Calculated properties

DFT-PBEsol gives ZrTi3Si8 (Amm2) (-1.5% uniaxial strain along [100]) a computed energy gap of 0.00 eV.